At the hybrid DFT (HSE06) level, a nearest-neighbor Ca_Al–Ca_Al pair in α-aluminium oxide (charge -1, spin 1/2, about C1 symmetry, nucleus: Ca with 6 O at 2.05 to 2.40 Å, part of the defect, 2.22 Å from the atom with the most spin) (remark: the isotropic part lacks core polarization) shows an isotropic ⁴³Ca hyperfine coupling a of 5.04 MHz and an axial ⁴³Ca hyperfine coupling b (A∥ = a + 2b) of -0.36 MHz.